According to DFT-r2SCAN, Mo on the Si site at the (011) twin boundary in C54 TiSi₂ (solute coverage of one atom per 1.13 nm², a < b < c setting) (remark: not checked against measurements) has a minimum segregation energy over all sites, relative to a substitutional site in bulk TiSi₂ (negative if bound) of -0.36 eV.
According to DFT-r2SCAN, Cl substituting for Ti at the coincidence interface of C54 TiSi2(001) with Si-terminated 3C-SiC(111) (substituting for Ti 1.3 Å from the interface plane, one solute atom per 0.59 nm², matched at 3:7 surface cells, rotated by 10.7°, SiC strained by 1.6% and 1%, with a the shortest axis and c the longest) (remark: not checked against measurements; an idealized interface, with no sites tried inside the SiC; the two sides sheared, so it depends on the coverage; the solute relaxes over 1 Å off that site) has a segregation energy E_seg (zero: solute substituting in bulk TiSi₂, negative: bound) of -2.55 eV.